We ran DFT (PBEsol) on zirconium tin carbide MAX phase (P63/mmc) and found that its constant-volume pressure rise per kelvin at room temperature from DFT-PBEsol is 3.04 MPa/K and its abs(mean α_L) (PBEsol, 300 K) is 7.4 ×10⁻⁶ K⁻¹.
We ran DFT (PBEsol) on ZnIn4Sb5 (I-4) and found that its constant-volume pressure rise per kelvin at room temperature from DFT-PBEsol is 0.76 MPa/K.
We ran DFT (PBEsol) on MoCrC2 (P-6m2) and found that its constant-volume pressure rise per kelvin at room temperature from DFT-PBEsol is 4.47 MPa/K.
When ReB6 (P-6m2) is calculated with DFT (PBEsol), the constant-volume pressure rise per kelvin at room temperature from DFT-PBEsol is 3.68 MPa/K.
We ran DFT (PBEsol) on FeSi-type ZrSb and found that its constant-volume pressure rise per kelvin at room temperature from DFT-PBEsol is 3.00 MPa/K.
We ran DFT (PBEsol) on marcasite-type ruthenium diphosphide and found that its constant-volume pressure rise per kelvin at room temperature from DFT-PBEsol is 2.94 MPa/K.
We ran DFT (PBEsol) on ThOsPO (P4/nmm) and found that its constant-volume pressure rise per kelvin at room temperature from DFT-PBEsol is 3.70 MPa/K and its abs(mean α_L) (PBEsol, 300 K) is 6.9 ×10⁻⁶ K⁻¹.
We ran DFT (PBEsol) on Sc3SnB (Pm-3m) and found that its constant-volume pressure rise per kelvin at room temperature from DFT-PBEsol is 2.37 MPa/K and its magnitude of (∂P/∂T)_V at room temperature from PBEsol is 2.37 MPa/K.
When Ho3AlC (Pm-3m) is calculated with DFT (PBEsol), the constant-volume pressure rise per kelvin at room temperature from DFT-PBEsol is 1.91 MPa/K and the abs(mean α_L) (PBEsol, 300 K) is 7.5 ×10⁻⁶ K⁻¹.